DFT results

Task: estimate the hybrid DFT (HSE06) result for the (C_B + C_N) complex in h-BN (at the measured lattice, charge -1, spin 1/2, about C2v symmetry, nucleus: B with 3 N at 1.42 to 1.45 Å, 4.35 Å from the atom with the most spin, mean of 2 alike).
Answer: nuclear quadrupole coupling constant of ¹¹B 3.61 MHz, electric field gradient asymmetry parameter 0.13, ∫(ρ↑ − ρ↓) dV over the atom's Voronoi cell 0.018 electrons and site-projected net spin of p character (PAW sphere) 0.010 electrons